Q: What does r2SCAN+rVV10 shifted to the HSE06 gap give for RbAuBr2Cl (space group C2/m)?
A: The direct absorption onset at α = 10 μm⁻¹ is 1.04 eV.

Task: estimate the r2SCAN+rVV10 shifted to the HSE06 gap result for Na2NpSnSe4 (space group P2/m).
Answer: direct absorption onset at α = 10 μm⁻¹ 2.81 eV

Task: estimate the r2SCAN shifted to the HSE06 gap result for KFeNpN3 (space group P-1).
Answer: direct absorption onset at α = 10 μm⁻¹ 1.82 eV and α_dir(589 nm) 13 per μm

Task: estimate the r2SCAN+rVV10 shifted to the HSE06 gap result for CH7CuN9 (space group C2/c).
Answer: direct absorption onset at α = 10 μm⁻¹ 6.04 eV

Q: What does r2SCAN+U shifted to the HSE06 gap give for HgMn(SeO4)2 (space group C2/m)?
A: The direct absorption onset at α = 10 μm⁻¹ is 4.37 eV.

Q: What does r2SCAN+rVV10 shifted to the HSE06 gap give for Bi2Te2Se (space group P21/m)?
A: The direct absorption onset at α = 10 μm⁻¹ is 1.29 eV.

Task: estimate the r2SCAN+rVV10 shifted to the HSE06 gap result for TlPb2NpBr8 (space group P2/m).
Answer: direct absorption onset at α = 10 μm⁻¹ 4.26 eV

Task: estimate the r2SCAN shifted to the HSE06 gap+SOC result for CaAgBiF6 (space group P42nm).
Answer: direct absorption onset at α = 10 μm⁻¹ 5.72 eV

Q: What does r2SCAN+rVV10 shifted to the HSE06 gap give for NaInTe (space group Cmcm)?
A: The direct absorption onset at α = 10 μm⁻¹ is 1.11 eV and the α_dir(589 nm) is 8.8 per μm.

Q: What does r2SCAN+rVV10 shifted to the HSE06 gap give for La7OsBr12 (space group R-3)?
A: The direct absorption onset at α = 10 μm⁻¹ is 0.89 eV.

Q: What does r2SCAN+U shifted to the HSE06 gap give for CaV2(HPO4)(PO4)2 (space group P21/c)?
A: The direct absorption onset at α = 10 μm⁻¹ is 4.97 eV.

Task: estimate the r2SCAN+rVV10 shifted to the HSE06 gap result for TiICl3 (space group P21/m).
Answer: direct absorption onset at α = 10 μm⁻¹ 3.49 eV

Task: estimate the r2SCAN+rVV10 shifted to the HSE06 gap result for Rb2Sc2US6 (space group C2/m).
Answer: direct absorption onset at α = 10 μm⁻¹ 4.51 eV

Task: estimate the r2SCAN+rVV10 shifted to the HSE06 gap result for Ba2TaAs3 (space group Cmce).
Answer: direct absorption onset at α = 10 μm⁻¹ 1.44 eV

Q: What does r2SCAN+rVV10 shifted to the HSE06 gap give for K2Cu2NpTe4 (space group C2/m)?
A: The direct absorption onset at α = 10 μm⁻¹ is 1.65 eV, the α_dir(589 nm) is 15 per μm and the theoretical maximum power conversion efficiency of a 0.5 μm thick solar cell from direct absorption is 14.7 %.

Task: estimate the r2SCAN+rVV10 shifted to the HSE06 gap result for NpO3F2 (space group C2/m).
Answer: direct absorption onset at α = 10 μm⁻¹ 2.75 eV